First-principles data

Formula	Space group	Theory	Remark	ΔH_mix relative to TiMo₂NbSe₈ (Pmm2) and TiMo₂NbTe₈ (Pmm2) [meV atom⁻¹]
TiMo₂NbTe₄Se₄	Pm	HSE	doubtful: it includes the strain energy of another functional's geometry	4.190